Computed values

Q: What does transition-state theory on PBEsol give for a lone rhodium adatom at an A step on Rh(111) whose edge has silicon in every second site (remark: the same calculation in r2SCAN+rVV10 missed its lab check on barriers; the adatom is metastable, as it's lower once it enters or rearranges the surface; the added element's arrangement is assumed; the prefactor is assumed, and may be tenfold off; only a scale, as the barrier is under 3 kT)?
A: The rate per path of descending the step by exchange (100 °C) is 1.2e+11 s⁻¹, the rate per path of descending the step by exchange (250 °C) is 2.8e+11 s⁻¹ and the rate per path of descending the step by exchange (400 °C) is 4.4e+11 s⁻¹.

Task: estimate the transition-state theory on RPBE with r²SCAN+rVV10's prefactor result for a lone Ni adatom at a step of Mo(110) whose edge runs along a close-packed row (remark: the same calculation in r2SCAN+rVV10 missed its lab check on barriers; the prefactor is assumed, and may be tenfold off).
Answer: rate per path of descending the step by exchange (25 °C) 0.00012 s⁻¹, rate per path of descending the step by exchange (100 °C) 0.21 s⁻¹, rate per path of descending the step by exchange (250 °C) 990 s⁻¹ and rate per path of descending the step by exchange (400 °C) 110000 s⁻¹

Q: What does transition-state theory on RPBE with PBEsol's prefactor give for a single Ru adatom at a B step (with a triangular microfacet), with Sn in every third site of its edge, of Ru(0001) (remark: the same calculation in r2SCAN+rVV10 missed its lab check on barriers; functionals disagree on its spin; the added element's arrangement is assumed; the prefactor is assumed, and may be tenfold off)?
A: The rate per path of descending the step by exchange (25 °C) is 1.4e+08 s⁻¹, the rate per path of descending the step by exchange (100 °C) is 1.1e+09 s⁻¹, the rate per path of descending the step by exchange (250 °C) is 1.1e+10 s⁻¹ and the rate per path of descending the step by exchange (400 °C) is 4e+10 s⁻¹.

Q: What does transition-state theory on RPBE with r²SCAN+rVV10's prefactor give for a lone Rh adatom at a step of Ir(100) whose edge runs along a close-packed row (remark: the same calculation in r2SCAN+rVV10 missed its lab check on barriers; the prefactor is assumed, and may be tenfold off)?
A: The rate per path of descending the step by exchange (25 °C) is 1.4e-12 s⁻¹, the rate per path of descending the step by exchange (100 °C) is 1.1e-07 s⁻¹, the rate per path of descending the step by exchange (250 °C) is 0.040 s⁻¹ and the rate per path of descending the step by exchange (400 °C) is 49 s⁻¹.

Task: estimate the transition-state theory on PBEsol result for a lone aluminum adatom at an A step on Al(111) whose edge has manganese in every second site (remark: the same calculation in r2SCAN+rVV10 missed its lab check on barriers; the added element's arrangement is assumed; only a scale, as the barrier is under 3 kT).
Answer: rate per path of descending the step by exchange (25 °C) 2.6e+12 s⁻¹, rate per path of descending the step by exchange (100 °C) 2.6e+12 s⁻¹, rate per path of descending the step by exchange (250 °C) 2.6e+12 s⁻¹ and rate per path of descending the step by exchange (400 °C) 2.6e+12 s⁻¹

Q: What does transition-state theory on RPBE with r²SCAN+rVV10's prefactor give for a single Cu adatom at a close-packed step of Ag(100) (remark: the same calculation in r2SCAN+rVV10 missed its lab check on barriers; the prefactor is assumed, and may be tenfold off)?
A: The rate per path of descending the step by exchange (25 °C) is 5.8e+07 s⁻¹, the rate per path of descending the step by exchange (100 °C) is 5.3e+08 s⁻¹, the rate per path of descending the step by exchange (250 °C) is 6.6e+09 s⁻¹ and the rate per path of descending the step by exchange (400 °C) is 2.7e+10 s⁻¹.

Q: What does transition-state theory on PBEsol give for an Cu adatom at a close-packed step on Cu(100) with W at alternate step-edge sites (remark: the same calculation in r2SCAN+rVV10 missed its lab check on barriers; the added element's arrangement is assumed; the prefactor is assumed, and may be tenfold off)?
A: The rate per path of descending the step by exchange (25 °C) is 1.1e+08 s⁻¹, the rate per path of descending the step by exchange (100 °C) is 9e+08 s⁻¹, the rate per path of descending the step by exchange (250 °C) is 9.8e+09 s⁻¹ and the rate per path of descending the step by exchange (400 °C) is 3.7e+10 s⁻¹.

Q: What does transition-state theory on r²SCAN+rVV10 with RPBE's prefactor give for a single Au adatom at a type-A step edge (square microfacet) of Ni(111) (remark: this method missed its lab check on barriers; the prefactor is assumed, and may be tenfold off)?
A: The rate per path of descending the step by exchange (25 °C) is 500 s⁻¹, the rate per path of descending the step by exchange (100 °C) is 37000 s⁻¹, the rate per path of descending the step by exchange (250 °C) is 4.9e+06 s⁻¹ and the rate per path of descending the step by exchange (400 °C) is 7.5e+07 s⁻¹.

Q: What does transition-state theory on r²SCAN+rVV10 give for a lone Mo adatom on stepped Au(111) at the B step (triangular microfacet) (remark: this method missed its lab check on barriers; the adatom is metastable, as it's lower once it enters or rearranges the surface; the prefactor is assumed, and may be tenfold off; only a scale, as the barrier is under 3 kT)?
A: The rate per path of descending the step by exchange (25 °C) is 1.5e+11 s⁻¹, the rate per path of descending the step by exchange (100 °C) is 2.3e+11 s⁻¹, the rate per path of descending the step by exchange (250 °C) is 3.7e+11 s⁻¹ and the rate per path of descending the step by exchange (400 °C) is 4.9e+11 s⁻¹.